With r2SCAN+rVV10, we obtain for RbSmHgTe3 (Cmcm) a dNN(Hg–Te) of 2.79 Å, a dNN(Sm–Te) of 3.16 Å and a dNN(Rb–Te) of 3.66 Å.
Calculations on Zn4Ga3 (Immm) with r2SCAN yield a reflectance trough wavelength of 690 nm and a reflectivity at the dip of 86 %.
Calculations on RbHgGa2I8 (P-3, No. 147) with r2SCAN+rVV10 yield an ab-plane effective electron mass of 0.77 m_0 and an electron effective mass me* along the c direction of 0.29 m_0.
Calculations on PdAuO2 (C2/m) with r2SCAN yield a calculated band gap with SOC of 0.00 eV.
Calculations on C2H4AgN3S2 (P2_1/c, No. 14) with HSE06 yield a calculated band gap of 3.73 eV.
With r2SCAN, we obtain for Pt3Cu (R-3m, No. 166) a colour parameter L* of 88, a CIELAB a* of -1, a CIELAB yellow-blue coordinate b* of 4 and a C* (CIELAB color) of 4.
Calculations on RbAuPuTe3 (Cmcm, No. 63) with r2SCAN+rVV10 yield a maximum spin moment within an atomic sphere of 4.60 μB and an altermagnetic stabilisation energy, min E_other − min EAM of -9.0 meV per magnetic atom.
With r2SCAN, we obtain for Ca2Pt3Al (R-3m, No. 166) an ε2^inter(0.5 eV) of 43, an ε2^inter(0.75 eV) of 65, an ε2^inter(1 eV) of 46, an ε2^inter(1.25 eV) of 28, an ε2^inter(1.5 eV) of 29 and an ε2^inter(2 eV) of 19.
With r2SCAN, we obtain for Zr6IrGe2 (P-62m, No. 189) a 4p orbital population per Ge atom (occupied states) of 3.1 and a normalized first moment of the occupied Ge 4p projected density of states about EF of -2.58 eV.
Calculations on Sr8Cu8O17 (C2/m) with r2SCAN yield a plasma frequency of 3.38 eV, a square root of the mean-square Fermi velocity of 5.27 ×10⁵ m/s, a ρλ of 23.6 ×10⁻¹⁶ Ω m², a minimum unscreened plasma frequency of 0.35 eV, a Drude plasma energy (maximum over directions) of 4.42 eV and a product of bulk resistivity and mean free path (ρ0λ) along the optimal axis of 14.1 ×10⁻¹⁶ Ω m².
Calculations on natisite-type Na2TiGeO5 with r2SCAN yield an elastic constant C11 of 184 GPa, an elastic constant C12 of 72.8 GPa, an elastic constant C13 of 62.2 GPa, an elastic constant C33 of 112 GPa, an elastic constant C44 of 51.2 GPa and an elastic constant C66 of 50.0 GPa.
With r2SCAN+rVV10, we obtain for C12H8CuN4O2 (P2_1, No. 4) a 3d orbital population per Cu atom (occupied states) of 9.3, a normalized first moment of the occupied Cu 3d projected density of states about the VBM of -2.14 eV, a 2p orbital population per C atom (occupied states) of 2.7, a normalized first moment of the occupied C 2p projected density of states about the VBM of -5.47 eV, a 2p orbital population per O atom (occupied states) of 4.7 and a normalized first moment of the occupied O 2p projected density of states about the VBM of -4.36 eV.
With r2SCAN+U+rVV10, we obtain for Tl2MnBr4 (P21/m) a normalized first moment of the occupied Br 4p projected density of states about the VBM of -1.67 eV.
Calculations on Cs2LaTa6O3Br15 (P-31c, No. 163) with r2SCAN+rVV10 yield a 5d orbital population per Ta atom (occupied states) of 3.4, a normalized first moment of the occupied Ta 5d projected density of states about the VBM of -2.30 eV, a 2p orbital population per O atom (occupied states) of 4.7, a normalized first moment of the occupied O 2p projected density of states about the VBM of -4.70 eV, a 4p orbital population per Br atom (occupied states) of 5.3 and a normalized first moment of the occupied Br 4p projected density of states about the VBM of -3.09 eV.
Calculations on CeCu2Sn2 (P4/nmm) with r2SCAN yield a plasma frequency of 3.80 eV, a square root of the mean-square Fermi velocity of 5.15 ×10⁵ m/s, a ρλ of 18.8 ×10⁻¹⁶ Ω m², a minimum unscreened plasma frequency of 3.40 eV, a Drude plasma energy (maximum over directions) of 3.99 eV and a product of bulk resistivity and mean free path (ρ0λ) along the optimal axis of 17.4 ×10⁻¹⁶ Ω m².
With r2SCAN, we obtain for Mg6PdIn3 (P2_1/m, No. 11) an E_form of -0.23 eV atom⁻¹.
Calculations on Ni3OF5 (Pmn2_1, No. 31) with HSE06 yield a calculated smallest direct gap of 2.85 eV.
Calculations on NpH4I5 (P1, No. 1) with HSE06 yield a calculated band gap of 1.67 eV.
With r2SCAN, we obtain for Rb5TlF6 (C2/m) an effective mass of holes at an angle of 4° to [10−1] of 4.2 m_0, a m*h,b of 18 m_0 and an effective mass of holes at an angle of 4° to [101] of 18 m_0.
Calculations on Sr2GaRhO5 (Cmc2_1, No. 36) with r2SCAN yield a density-of-states mass of conduction electrons of 1.6 m_0, a NC (300 K) of 5e+19 cm⁻³, an energy separation to the next conduction band of 0.00 eV, an effective mass of a hole (m*h) of 5.6 m_0, a hole density-of-states effective mass of 7.5 m_0 and a valence band effective density of states Nv at 300 K of 5.2e+20 cm⁻³.
With r2SCAN, we obtain for NiRhAs (P4/nmm) an absorption cross section per unit volume of a small sphere in water from 400 to 700 nm of 12 μm²/μm³ and an absorption cross section per unit volume of a small sphere in water from 700 to 1350 nm of 3.9 μm²/μm³.
With r2SCAN, we obtain for La3NiCu (C2/m) a shortest Cu–Cu bond length of 2.52 Å, a shortest Ni–Ni bond length of 2.58 Å and a dNN(La–Ni) of 2.78 Å.
With r2SCAN+rVV10, we obtain for Na2Y2PaS6 (C2/m, No. 12) an average QTAIM charge of Na of 0.87 e, an average QTAIM charge of Y of 2.02 e, an average QTAIM charge of Pa of 2.23 e and an average QTAIM charge of S of -1.34 e.
Calculations on ZrCo4B4 (P4_2/n, No. 86) with r2SCAN yield an E_form of -0.45 eV atom⁻¹.